Compound; Space group; Case; Method; Remark; Result
PdS2; No. 58; (100) in-plane biaxial strain of +3.6%, no out-of-plane cell relaxation; r2SCAN; -; "mean distance to the nearest neighbour 2.196 Å; shortest distance from S to its first shell of neighbours 2.034 Å; longest distance from S to its first shell of neighbours 2.034 Å"
C14 Mo2Co3Si; -; keeping the Mn2Co3Si lattice; r2SCAN; -; "mean distance to the nearest neighbour 2.449 Å; mean distance from the Mo site to its 16 nearest neighbours 2.778 Å"
Mn2Al3Ga3; No. 21; (001) in-plane biaxial strain of +2.4%, no out-of-plane cell relaxation; PBEsol; -; "mean distance to the nearest neighbour 2.626 Å; shortest distance from Mn to its first shell of neighbours 2.618 Å; longest distance from Mn to its first shell of neighbours 2.770 Å"
BaSrLaBiO6; Cm; on the lattice of BaSrLaTaO6; HSE06; -; "mean distance to the nearest neighbour 2.190 Å; mean distance from the Bi site to its 6 nearest neighbours 2.074 Å"
Au; -; under uniaxial strain of +1.2% in the [110] direction; r2SCAN; doubtful: the k-mesh, or the interpolation on it, may be too coarse; "mean distance to the nearest neighbour 2.909 Å; shortest distance from Au to its first shell of neighbours 2.909 Å; mean transverse strain -0.670 %"
Ti2CuAl3; P63/mmc; +2.4% shear strain between [11-20] and [0001]; PBEsol; -; "mean distance to the nearest neighbour 2.570 Å; shortest distance from Ti to its first shell of neighbours 2.798 Å; longest distance from Ti to its first shell of neighbours 3.198 Å"
Cu2ZnGa2S5; No. 8; (010) in-plane biaxial strain of +2.4%, no out-of-plane cell relaxation; r2SCAN; -; "mean distance to the nearest neighbour 2.311 Å; shortest distance from Ga to its first shell of neighbours 2.287 Å; longest distance from Ga to its first shell of neighbours 2.362 Å"
Ta11Cr; No. 65; (001) in-plane biaxial strain of +2.4%, no out-of-plane cell relaxation; r2SCAN; -; "mean distance to the nearest neighbour 2.830 Å; shortest distance from Cr to its first shell of neighbours 2.780 Å; longest distance from Cr to its first shell of neighbours 2.843 Å"
RbErS2; No. 166; +2% [1-100] uniaxial strain, lateral dimensions fixed; PBEsol; -; "mean distance to the nearest neighbour 2.875 Å; shortest distance from Rb to its first shell of neighbours 3.286 Å; longest distance from Rb to its first shell of neighbours 3.327 Å"
Pd2CrTe4; No. 12; spin spiral with a rotation angle of 90°; PBEsol; -; mean distance to the nearest neighbour 2.677 Å
AgCu3Al6; No. 156; keeping the CoCu3Al6 lattice; r2SCAN; -; "mean distance to the nearest neighbour 2.396 Å; mean distance from the Ag site to its 11 nearest neighbours 2.642 Å"
Pb2Sn3O8; No. 12; keeping the Ca2Sn3O8 lattice; r2SCAN; -; "mean distance to the nearest neighbour 2.081 Å; mean distance from the Pb site to its 6 nearest neighbours 2.484 Å"
Cr4MgGa; No. 129; keeping the Cr4AlGa lattice; r2SCAN; doubtful: the cells may be in different spin or electronic states, so their differences needn't come from the stated change; "mean distance to the nearest neighbour 2.439 Å; mean distance from the Mg site to its 14 nearest neighbours 2.769 Å"
CdHg2ZnTe4; No. 160; keeping the MgHg2ZnTe4 lattice; HSE06; -; "mean distance to the nearest neighbour 2.760 Å; mean distance from the Cd site to its 4 nearest neighbours 2.810 Å"
Ti3IrCo2; P-3m1; +3% uniaxial strain along [1-100], other dimensions held; PBEsol; -; "mean distance to the nearest neighbour 2.552 Å; shortest distance from Ir to its first shell of neighbours 2.616 Å; longest distance from Ir to its first shell of neighbours 3.070 Å"
Ru8Ga; I4/mmm; on the lattice of Cu8Ga; r2SCAN; -; "mean distance to the nearest neighbour 2.509 Å; mean distance from the Ru site to its 12 nearest neighbours 2.550 Å"
TiMoS2Te2; No. 187; (0001) in-plane biaxial strain of +2.25%, no out-of-plane cell relaxation; rev-vdW-DF2; -; "mean distance to the nearest neighbour 2.613 Å; shortest distance from Ti to its first shell of neighbours 2.497 Å; longest distance from Ti to its first shell of neighbours 2.497 Å"
SrMg2NiF8; No. 10; spin spiral with a rotation angle of 120°; PBEsol; -; mean distance to the nearest neighbour 2.033 Å
C14 TiCr2; P63/mmc; -2.25% biaxial strain in the (10-10) plane, other dimensions held; r2SCAN; -; "mean distance to the nearest neighbour 2.470 Å; shortest distance from Ti to its first shell of neighbours 2.720 Å; longest distance from Ti to its first shell of neighbours 2.947 Å"
Sr3Zn4Si2; No. 12; (001) in-plane biaxial strain of +2.25%, no out-of-plane cell relaxation; r2SCAN; -; "mean distance to the nearest neighbour 2.773 Å; shortest distance from Sr to its first shell of neighbours 3.297 Å; longest distance from Sr to its first shell of neighbours 3.491 Å"
In3AlGa2P3Sb3; No. 157; keeping the In3AlGa2As3Sb3 lattice; r2SCAN; -; "mean distance to the nearest neighbour 2.530 Å; mean distance from the P site to its 4 nearest neighbours 2.579 Å"
Y2Ti2Rh3; R-3m; on the lattice of Y2Hf2Rh3; r2SCAN; -; "mean distance to the nearest neighbour 2.652 Å; mean distance from the Ti site to its 7 nearest neighbours 2.711 Å"
RbZn2Br5; C2; on the lattice of RbZn2I5; HSE06; -; "mean distance to the nearest neighbour 2.539 Å; mean distance from the Br site to its first shell of neighbours 2.452 Å"
Zn3CuO; No. 221; keeping the Ni3CuO lattice; PBEsol; -; "mean distance to the nearest neighbour 2.015 Å; mean distance from the Zn site to its 2 nearest neighbours 1.861 Å"
SrCoAlO6; No. 163; keeping the SrCoGaO6 lattice; r2SCAN; -; "mean distance to the nearest neighbour 1.921 Å; mean distance from the Al site to its 6 nearest neighbours 1.900 Å"
Sb5P; -; sheet; PBEsol; -; "mean distance to the nearest neighbour 2.707 Å; height between the outermost atoms 3.162 Å; lattice constant a 4.164 Å; lattice constant b 13.87 Å; mean distance from the Sb site to its 3 nearest neighbours 2.822 Å"
CaAg6Ge2; No. 123; keeping the CaAg6Sn2 lattice; r2SCAN; -; "mean distance to the nearest neighbour 2.814 Å; mean distance from the Ge site to its 5 nearest neighbours 2.685 Å"
HgSnBi; I4mm; on the lattice of InSnBi; PBEsol; -; "mean distance to the nearest neighbour 3.262 Å; mean distance from the Hg site to its 12 nearest neighbours 3.383 Å"
NbCoNiAl; No. 216; (001) in-plane biaxial strain of -1.5%, no out-of-plane cell relaxation; PBEsol; -; "mean distance to the nearest neighbour 2.530 Å; shortest distance from Ni to its first shell of neighbours 2.530 Å; longest distance from Ni to its first shell of neighbours 2.530 Å"
In5AlP6; No. 6; keeping the In5AlAs6 lattice; HSE06; -; "mean distance to the nearest neighbour 2.572 Å; mean distance from the P site to its 4 nearest neighbours 2.612 Å"
HfVO4; No. 12; (001) in-plane biaxial strain of +2.4%, no out-of-plane cell relaxation; HSE06; -; "mean distance to the nearest neighbour 1.902 Å; shortest distance from V to its first shell of neighbours 1.662 Å; longest distance from V to its first shell of neighbours 1.662 Å"
NbCo2; No. 194; -1.5% [0001] uniaxial strain, lateral dimensions fixed; PBEsol; -; "mean distance to the nearest neighbour 2.460 Å; shortest distance from Co to its first shell of neighbours 2.327 Å; longest distance from Co to its first shell of neighbours 2.385 Å"